Crystal; Space group; Case; Theory; Result
Sc₅CN₄; I4/m; (100) facet, 10.7 Å film; DFT-PBEsol; E_vac − E_F 3.74 eV
Rb₂GeClIBr₂; Immm; -; DFT-PBEsol; ΔH_f -1.36 eV atom⁻¹